According to r2SCAN meta-GGA, Y2Ti3O9 [Pna21] has a theoretical band-gap energy of 2.70 eV.
At the r2SCAN, of the electrons alone, at long wavelengths level, Au2KP [P4/nmm, no. 129] shows a birefringence of 1.995 and an optical index n of 3.574.
According to r2SCAN meta-GGA, LuSn3 [Pm-3m] has a net magnetization of 0.00 μ_B/atom.
At the r2SCAN+rVV10 level, AcBiBr6 [P-6] shows a formation energy from the elements of -1.56 eV per atom.
According to r2SCAN+rVV10, from the optical spectrum, LaRh3Ga2 [P6/mmm] (wavelength: 633, thickness: 10) has an ωp,intra of 5.39 eV.
According to r2SCAN+rVV10, AuBaLi8 [Amm2, no. 38] has a frequency of the highest optical mode at q = 0 neglecting LO–TO splitting of 362 cm-1, a lowest optic-mode frequency ω_opt,min of 44 cm-1 and a Ba vibrational wavenumber (in phase with its own images) of 62 cm-1.
According to r2SCAN with independent particles and HSE06's gap, Ga3InSe6 [P1, no. 1] (gap: HSE06, wavelength: 1550, thickness: 500) has a difference in optical absorption threshold between polarizations of 0.61 eV, an α(1550 nm) of 0.00 per μm, a theoretical maximum solar cell efficiency for a film 500 nm thick of 20.0 % and an ε∞ (IPA) of 6.81.
According to r2SCAN+rVV10, As4CdMgSi2 [Pc, no. 7] has a theoretical band-gap energy of 1.60 eV.